Simulation summary

r2SCAN+rVV10 predicts that a surface O atom (bonded to 2 Ti; 3.5 Å below the adsorbate-free surface's top heavy atom) beside intact adsorbed acetylacetone (enol) on fluorine-terminated anatase TiO₂(101) with 5.2 terminal and 5.2 bridging F atoms per square nanometre (adsorbed at a surface density of 0.86 × 10¹⁴ per cm²) (remark: a bond of the surface opens) has a shortest bond length O-Ti of 1.81 Å and a longest bond length O-Ti of 1.85 Å.